DFT results

Li2ZnGe (F-43m) by r2SCAN => net magnetization 0.00 Bohr magnetons per atom
Co3Sn3As4 (C2) by r2SCAN+rVV10 => net magnetization 0.07 Bohr magnetons per atom
CuNiF₈ (C2/c, no. 15) by r2SCAN => net magnetization 0.00 Bohr magnetons per atom
Ca₃Y₂Sb₄ (P-1, no. 2) by r2SCAN => net magnetization 0.00 Bohr magnetons per atom
Mg₂Os₂O₇ (I4₁22, no. 98) by r2SCAN => net magnetization 0.00 Bohr magnetons per atom
HgZn₄Se₅ (C2, no. 5) by r2SCAN+rVV10 => net magnetization 0.00 Bohr magnetons per atom
K₂Na₃B₃ (P-3m1, no. 164) by r2SCAN => net magnetization 0.00 Bohr magnetons per atom
NiAu₄S₃ (P-1, no. 2) by r2SCAN+rVV10 => net magnetization 0.00 Bohr magnetons per atom